GeHfI6 in R3 / r²SCAN / net spin moment: 0.00 μB per atom